Calculated properties

Q: What does r2SCAN+rVV10 with HSE06 band edges give for the Sc_Ge defect in Ge1 Sc2 Te4 in C2/m?
A: The transition level ε(+/0) measured from the VBM is 0.80 eV and the transition level ε(+/0) measured down from the CBM is 0.00 eV.

Q: What does PBE0 give for the Al_Hf defect in monoclinic HfO₂ (remark: the host may rearrange around Al_Hf(+1))?
A: The transition level ε(+/0) measured from the VBM is 0.86 eV.

Task: estimate the hybrid DFT (HSE06) result for the Baᵢ defect in Ba2 Ga6 O11 in Pnnm (remark: further charges may be stable).
Answer: transition level ε(2+/+) measured from the VBM 4.42 eV, transition level ε(2+/+) measured down from the CBM 0.12 eV, transition level ε(+/0) measured from the VBM 4.51 eV and transition level ε(+/0) measured down from the CBM 0.03 eV

Task: estimate the hybrid DFT (HSE06) result for the V_Bi defect in Bi6 O20 P4 Sr1 in P1̄ (Wyckoff site 2i, x = 0.33, y = 0.13, z = 0.51).
Answer: transition level ε(2+/+) measured from the VBM 0.39 eV, transition level ε(2+/+) measured down from the CBM 4.54 eV, transition level ε(+/3-) measured from the VBM 1.48 eV and transition level ε(+/3-) measured down from the CBM 3.45 eV

Task: estimate the r2SCAN+rVV10 with HSE06 band edges result for interstitial H in In8As7P in F-43m.
Answer: transition level ε(+/0) measured from the VBM 0.53 eV and transition level ε(+/0) measured down from the CBM 0.00 eV

Q: What does hybrid DFT (HSE06) give for the Zr_Y defect in Ag1 Ba1 Te3 Y1 in Cmcm (remark: further charges may be stable)?
A: The transition level ε(+/0) measured from the VBM is 0.84 eV and the transition level ε(+/0) measured down from the CBM is 0.52 eV.

Task: estimate the r2SCAN with HSE06 band edges result for the N_C defect in Al1 C1 O1 Sc1 in P6₃mc.
Answer: transition level ε(+/0) measured from the VBM 2.15 eV and transition level ε(+/0) measured down from the CBM 0.02 eV

Task: estimate the DD-RSH-CAM result for the V_S defect in Be1 Cd4 S5 in I4̄ (2c site (0, 0.5, 0.25)).
Answer: transition level ε(2+/0) measured from the VBM 1.76 eV and transition level ε(2+/0) measured down from the CBM 1.38 eV

Task: estimate the r2SCAN+rVV10 with HSE06 band edges result for the N_O defect in O8 Se1 Te3 in P1̄ (Wyckoff site 2i, x = 0.24, y = 0.97, z = 0.43).
Answer: transition level ε(3+/2+) measured from the VBM 1.01 eV and transition level ε(3+/2+) measured down from the CBM 2.95 eV

Task: estimate the hybrid DFT (HSE06) result for Se vacancy in Cd3BeSe4 in P-43m.
Answer: transition level ε(2+/0) measured from the VBM 1.01 eV and transition level ε(2+/0) measured down from the CBM 1.11 eV

Q: What does DFT (r2SCAN) give for the Hᵢ–V_Ti pair in anatase TiO₂ (remark: the host may rearrange around v_Ti–H_i(+1))?
A: The transition level ε(+/3-) measured from the VBM is 0.99 eV.

Task: estimate the DD-RSH-CAM result for Bi vacancy in Ba2LaBiO6 in C2/m.
Answer: transition level ε(3+/2+) measured from the VBM 1.19 eV, transition level ε(3+/2+) measured down from the CBM 3.44 eV, transition level ε(-/3-) measured from the VBM 3.07 eV, transition level ε(-/3-) measured down from the CBM 1.56 eV, transition level ε(3-/5-) measured from the VBM 3.24 eV and transition level ε(3-/5-) measured down from the CBM 1.39 eV

Task: estimate the r2SCAN with HSE06 band edges result for the Zn_Se defect in Be2 Se3 Zn1 in Cc (4a site at (0.1, 0.42, 0.37)) (remark: further charges may be stable).
Answer: transition level ε(2+/+) measured from the VBM 1.32 eV, transition level ε(2+/+) measured down from the CBM 2.21 eV, transition level ε(+/0) measured from the VBM 1.90 eV, transition level ε(+/0) measured down from the CBM 1.64 eV, transition level ε(0/-) measured from the VBM 2.44 eV and transition level ε(0/-) measured down from the CBM 1.10 eV

Q: What does hybrid DFT (HSE06) give for Ta vacancy in Li2TaNbO6 in R3?
A: The transition level ε(3+/2+) measured from the VBM is 0.63 eV, the transition level ε(3+/2+) measured down from the CBM is 4.53 eV, the transition level ε(0/5-) measured from the VBM is 2.42 eV and the transition level ε(0/5-) measured down from the CBM is 2.73 eV.

Q: What does hybrid DFT (HSE06) give for the Sn_Zn defect in As3 P1 Sn2 Zn2 in C2?
A: The transition level ε(2+/+) measured from the VBM is 0.95 eV, the transition level ε(2+/+) measured down from the CBM is 0.02 eV, the transition level ε(+/0) measured from the VBM is 0.97 eV and the transition level ε(+/0) measured down from the CBM is 0.00 eV.

Q: What does hybrid DFT (HSE06) give for the V_S defect in Ho3 Pr1 S6 in P2₁/m (reduced coordinates (0.48, 0.25, 0.11), position 2e) (remark: further charges may be stable; 4f levels left out)?
A: The transition level ε(2+/+) measured from the VBM is 1.63 eV, the transition level ε(2+/+) measured down from the CBM is 0.16 eV, the transition level ε(+/0) measured from the VBM is 1.75 eV and the transition level ε(+/0) measured down from the CBM is 0.04 eV.